| crystal | symmetry | system | theory | remark | result |
|---|---|---|---|---|---|
| one Ni atom on free-standing pristine monolayer GaS | - | where it lands | r2SCAN+rVV10 | this method missed its lab check | d_⊥ from the sheet mid-plane 2.19 angstrom |
| alpha-quartz SiO2 | - | point defect Bi_Si, spin magnetic moments of 0 and 1 μB in charge states +1 and 0, respectively | HSE06 | such values missed their lab check | E_rel (q = +1, from the q = 0 geometry) 1.35 eV; electron–phonon coupling strength (Huang–Rhys factor) in charge state +1, from the geometry of charge state 0 57; effective phonon energy at charge +1, +1/0 configuration coordinate 19 meV; E_rel (q = 0, from the q = +1 geometry) 1.24 eV; electron–phonon coupling strength (Huang–Rhys factor) in charge state 0, from the geometry of charge state +1 46; effective phonon energy at charge 0, +1/0 configuration coordinate 21 meV |
| Al–Bi pair (neutral atoms, isolated) | - | lowest-lying state found, measured from the free-atom dissociation limit | scalar-relativistic LDA | not checked against measurements; lacks spin-orbit coupling, which matters here | interatomic potential at 1 Å 133.6 eV; interatomic potential at 1.1 Å 85.93 eV; interatomic potential at 1.2 Å 56.22 eV; interatomic potential at 1.3 Å 37.09 eV; interatomic potential at 1.4 Å 24.39 eV; interatomic potential at 1.5 Å 15.74 eV |
| Pca2_1 Hf0.5Zr0.5O2 (001) slab in vacuum (6 cation layers) | - | polar axis c, Hf and Zr in alternate planes, 1×2 cell, with 2 × (OH⁻ added on the positive face and H⁺ added on the negative face), doped with 1 Si for Hf per 53 Å² cell, dopants in the outermost cation layer at the polarization's negative face | LDA on r2SCAN+rVV10 geometries | not checked against measurements; includes a lasting rearrangement of the host | dissolution energy of SiO2 (α-cristobalite) with formation of monoclinic HfO2 -0.733 eV per Si |
| 4H-SiC | P63mc | B on C's site next to N on C's site, 4H polytype, charge +1, spin 1/2, on the hexagonal site of C and the quasi-cubic site of C, about C1 symmetry, nucleus: Si with 3 C at 1.89 to 1.90 Å and 1 B at 1.92 Å, 1.92 Å from the atom with the most spin | DD-PBE0 on HSE06 geometries | the isotropic part lacks core polarization | isotropic HFCC of ²⁹Si 18.1 MHz; anisotropic part b of the silicon-29 hyperfine interaction (where A∥ = a + 2b) 0.20 MHz |
| gas-phase dissociative ionization e⁻ + Hguan → CH3CHNHC(N(CH3)2)NCH(CH3)2 + CH3⁺ + 2 e⁻ | - | parent molecule: N,N'-diisopropyl-N'',N''-dimethylguanidine | PBE0-D3(BJ)//ωB97X-D3(BJ) | - | thermodynamic threshold energy at 0 K 13.33 eV |
| SiH3I adsorbed on Si-terminated ZrSi2(021) (axes c < a < b) | - | - | rev-vdW-DF2 | - | shortest interfacial Si–Zr bond, adsorbate Si to surface Zr 3.17 angstrom; shortest interfacial H–Zr bond, adsorbate H to surface Zr 2.06 angstrom; largest Si-H bond length inside the adsorbate 1.54 angstrom; silicon–iodine bond length in the adsorbate 2.51 angstrom |
| HfCp2Cl2 adsorbed on hydroxylated α-Al2O3(0001), with 15.3 bridging OH per nm² | - | intact molecule, surface coverage 0.73 nm^-2 | r2SCAN+rVV10 | not checked against measurements | adsorbate binding energy E_b (more negative = stronger binding) -0.99 eV |
| gaseous VBr3 | - | name: vanadium tribromide | CCSD(T)//ωB97X-D3(BJ) | not checked against measurements; a large triples correction | vertical IP 8.82 eV; adiabatic ionization energy (AIE) 8.64 eV |
| *IrF5 → *IrF4 + *F over Ir(211) | - | - | harmonic transition-state theory on optB88-vdW//rev-vdW-DF2 | the same calculation in rev-vdW-DF2 missed its lab check on barriers | log10 of the forward rate constant in s⁻¹ at 200 °C 11.7; log10 of the forward rate constant in s⁻¹ at 300 °C 11.9; log10 of the forward rate constant in s⁻¹ at 400 °C 12.1; log10 k_b (s⁻¹ per site, unit coverages) at 300 °C 4.2 |
| N on O's site in amorphous In-Ga oxide (In:Ga = 1:2) | - | at an O site originally bonded to Ga at 1.94 Å, Ga at 1.97 Å, In at 2.19 Å | HSE06 (relaxed in HSE06) | a learned potential made the glass; not checked against measurements, and a related check on crystals missed; one site in one model | effective Hubbard correlation energy U of the defect 0.37 eV |
| SrAu5 | P6/mmm, no. 191 | relaxed using the r2SCAN functional | PBEsol + Boltzmann transport with a constant relaxation time | the same calculation in r2SCAN missed its lab check on Hall coefficients for a constant mean free path | low-field ordinary Hall constant at 295 K for a field applied along the a direction (positive if hole-like) -0.375 ×10⁻¹⁰ m³/C; low-field ordinary R_H (295 K, H ∥ c) -2.41 ×10⁻¹⁰ m³/C; orientationally averaged weak-field ordinary Hall coefficient at 295 K -1.05 ×10⁻¹⁰ m³/C |
| m-HfO2(001) on a-SiO2 | - | O atom (bonded to 1 Si at 1.65 Å and 2 Hf at 2.11 to 2.27 Å; 2.4 Å from the defect's centre; 0.1 Å into the amorphous SiO2 from the interface) at an O vacancy (charge 0; 0.5 Å into the monoclinic HfO2 from the interface) in a stack | PBEsol ΔSCF on HSE06 geometries | atoms' shifts narrowly missed their lab check; one small model of the interface; includes this model's interface dipole | O 1s CLS vs. the average BE in the defect-free m-HfO2 interior 0.88 eV; initial-state part of the O 1s XPS chemical shift, measured from the mean line position within the monoclinic HfO2 with the defect absent 0.29 eV; final-state component of the O 1s CLS vs. the mean line in the interior of pristine m-HfO2 0.59 eV |
| clean Ru(0001) surface | - | HfCl4 adsorbed on a full inhibitor layer of pentanenitrile (bound by BuCN → C5H8N* + ½ H2; 2.5 per nm²), less one molecule per cell,, 1.57 nm² supercell, gas pressure 10 Pa | transition-state theory on rev-vdW-DF2//r2SCAN+rVV10 | not checked against measurements; with estimated vibrations | base-10 logarithm of the equilibrium fractional coverage of the intact adsorbate at 250 °C, without reactions 0.0 |
| amorphous indium gallium zinc oxide with an atomic ratio of In:Ga:Zn = 5:1:6 | - | In atom (bonded to 5 O at 2.06 to 2.22 Å), pristine, quenched model 3 | r2SCAN | such values missed their lab check, which had only other elements; a learned potential made the glass | ¹¹⁵In C_Q 117 MHz; η_Q 0.61 |
| formation of S(O)2(OH)(OIn(OH)2(H2O)) and PH3 from H2SO4 and In(OH)2(PH2)(H2O) in water | - | non-ionized species at 1 mol·L⁻¹ in pure water, solvent not modeled explicitly | r2SCAN-D4/SMD//B3LYP-D4 | checked against only a few measurements | reaction Gibbs energy Δ_rG at 25 °C -59.1 kJ/mol |
| indium zinc oxide (amorphous, 5 In per 1 Zn) | - | In atom (bonded to 5 O; 3.48 Å from the defect) at interstitial H (charge +1; as a hydroxyl; nearest metals In at 2.6 Å, In at 2.7 Å, In at 2.7 Å, In at 2.8 Å and In at 3.0 Å) | HSE06 on r2SCAN geometries | such values missed their lab check, which had only other elements; a learned potential made the glass | ¹¹⁵In C_Q 142 MHz |
| gas-phase ion-pair formation e⁻ + SiH3Me → SiH3⁺ + CH3⁻ + e⁻ | - | - | CCSD(T)//ωB97X-D3(BJ) | not checked against measurements | thermodynamic threshold energy at 0 K 11.77 eV |
| CH3C(CH)CH2 on Cu(111) | - | - | rev-vdW-DF2 | - | shortest interfacial C–Cu bond, adsorbate C to surface Cu 1.98 angstrom; longest carbon-carbon bond length in the adsorbate 1.51 angstrom |
| an O vacancy near the interface of amorphous Al2O3 on bixbyite In2O3(001) | - | 2.4 Å into the bixbyite In2O3 from interface 1, total charge +2, reaction: H in the O vacancy + H on a nearby anion → the vacancy + H2 | r2SCAN | one path at one site in one model; not checked against measurements | reverse activation energy 0.15 eV |
| amorphous indium gallium zinc oxide with an atomic ratio of In:Ga:Zn = 2:1:3 | - | O atom (neighbours Zn at 1.93 Å (which has 4 O), Ga at 1.96 Å (6 O), In at 2.16 Å (4 O), Ga at 2.24 Å (5 O); 4.01 Å from the defect) at an O vacancy holding one H (charge 0; as H on metal; the missing O was bonded to 2 In, 1 Ga and 1 Zn; nearest metals Zn at 2.1 Å, In at 2.2 Å, In at 2.2 Å, Ga at 2.2 Å and Zn at 3.4 Å) | r2SCAN | a learned potential made the glass; this form is never the stable one in HSE06 | s contribution to the local spin moment in the PAW sphere 0.003 electrons; atomic p spin population (PAW sphere) 0.084 electrons |
| reaction SiH(SiH3)F-SiH3 + H2O (Si-Si cleavage, aqueous, Si cluster model) | - | 3 additional explicit water molecules, pure water, associative mechanism | B3LYP-D4/C-PCM | this method missed its lab check | Gibbs free energy at 25 °C of the upper point relative to the lower point (points taken from the ωB97M-V barrier) 105.7 kJ/mol |
| β-phase Si3N4 (0001) surface with areal densities of 6.0 NH2/nm² and 6.0 NH/nm² | - | band of the rock of CH3 bonded to N (mixed with the antisymmetric deformation of CH3 bonded to N; the highest in wavenumber of 3 such; 2 modes per cell) at the reacting site after the step N-H* + SiMe2(NMe2)2 → N-SiMe(NMe2)2* + CH4, supercell cross-section 1.5 nm² | r2SCAN+rVV10 | such values missed their lab check in r2SCAN+rVV10; the product may have lower forms | ν̃_harm of the band's lowest-wavenumber component 1299 1/cm; harmonic vibrational frequency of the band's highest mode 1305 1/cm |
| H at an interstitial site in amorphous In-Ga-Zn oxide (In:Ga:Zn = 4:1:1 at. ratio) | - | mean of the values at the individual sites | HISS | a learned potential made the glass; not checked against measurements; in r2SCAN it would probably ionise first at some sites | lowest barrier for a single H hop between metal atoms, charge state -1 0.98 eV |
| uncovered amorphous HfO2 surface | - | reaction Hf(Me2amd)2* + H(Me2amd)(g) → Hf(Me2amd)3* + H* (on O) (Me2amd = N,N'-dimethylacetamidinate) at a top Hf atom (originally bonded to 5 O), 1.19 nm^2 surface supercell | ωB97M-V//r2SCAN+rVV10 | not checked against measurements; a state may be metastable; crowded by its periodic images; one patch of a glass that a learned potential made; the last uptake includes an O atom's return to its site | reaction energy of the ligand's uptake -1.07 eV |
| loss of one Br atom from adsorbed MoOBr3 to the surface, forming MoOBr2* and Br*, on Si-terminated MoSi2(112) in the tetragonal phase | - | - | harmonic transition-state theory on optB88-vdW//rev-vdW-DF2 | the same calculation in rev-vdW-DF2 missed its lab check on barriers | log10 of the forward rate constant in s⁻¹ at 200 °C 9.3; log10 of the forward rate constant in s⁻¹ at 300 °C 9.9; log10 of the forward rate constant in s⁻¹ at 400 °C 10.2; log10 k_b (s⁻¹ per site, unit coverages) at 300 °C 5.0 |
| TiSi2 | Fddd, no. 70 | isolated 1.98 nm thick (111) slab, a < b < c setting, 32 atomic planes, top and bottom Si-terminated and cleaved 0.28 Å above the next Si plane, at 300 K, [1-10] transport direction, site-projected in atomic spheres | r2SCAN | partly reconstructed from the ideal cut | layer-resolved ballistic conductance fraction (layer 13 from the top, Si plane) 0.7 %; layer-resolved ballistic conductance fraction (layer 14 from the top, Si plane) 0.8 %; layer-resolved ballistic conductance fraction (layer 15 from the top, Si plane) 0.7 %; layer-resolved ballistic conductance fraction (layer 16 from the top, Ti plane) 6.6 % |
| the gas-phase dissociative electron attachment e⁻ + Fe(NO) → Fe⁻ + NO | - | - | PBE0-D3(BJ)//ωB97X-D3(BJ) | not checked against measurements; a ground state's spin is unsure | thermodynamic threshold energy at 0 K 1.12 eV |
| surface reaction NH2(ads) + O(ads) → NH(ads) + OH(ads) on Si-terminated PtSi(011) (lattice parameters b < a < c) | - | - | harmonic transition-state theory on RPBE//rev-vdW-DF2 | the surface itself rearranges | 200 °C forward rate constant per site at unit coverages, log10(k/s⁻¹) 9.0; 300 °C forward rate constant per site at unit coverages, log10(k/s⁻¹) 9.6; 400 °C forward rate constant per site at unit coverages, log10(k/s⁻¹) 10.0; log10 k_b (s⁻¹ per site, unit coverages) at 300 °C 12.3 |
| Pca2_1 ZrO2 (101) slab in vacuum (8 cation layers) | - | bulk polarization along c, N in place of O on the positive termination and H⁺ bound to the negative one, 1 of each per 37 Å² cell | r2SCAN+rVV10 | not checked against measurements | mean bond length of N bound to 4 cations (inside the film) 2.11 Å; mean Bader charge of N bound to 4 cations (inside the film) -1.61 e |
| gas-phase reaction CoHCl → Co + HCl | - | - | r2SCAN-D4//PBE0-D3(BJ) | not checked against measurements | ΔH_298K for the reaction 217.9 kJ/mol |
| B33 HfNi | - | a < c < b | r2SCAN + Boltzmann transport with electron-phonon scattering | this method missed its lab check on Hall coefficients for a constant mean free path; the phonons aren't converged | low-field ordinary Hall constant at 295 K for a field applied along the a direction (positive if hole-like) -6.39 ×10⁻¹⁰ m³/C; normal Hall coefficient at 295 K (low field along b, negative for n-type conduction) -2.73 ×10⁻¹⁰ m³/C; low-field ordinary R_H (295 K, H ∥ c) -3.48 ×10⁻¹⁰ m³/C; orientationally averaged weak-field ordinary Hall coefficient at 295 K -4.20 ×10⁻¹⁰ m³/C; phonon-limited Hall mobility at 295 K from direction-averaged transport coefficients 16 cm²/(V s) |